Computed values

## gas-phase abstraction Ir(EtCp)(chd) + OH → Ir(cyclo[C(CHCH3)CHCHCHCH])(chd) + H2O, chd: 1,3-cyclohexadiene
ωB97X-D3(BJ) results
q_Hirshfeld(Ir) in product 1: 0.16 e
r_O–H (new bond in product 2): 0.96 angstrom
Mayer bond order (MBO) of the newly formed O–H bond in the second product: 1.00
Hirshfeld atomic charge of O in the second reaction product: -0.33 e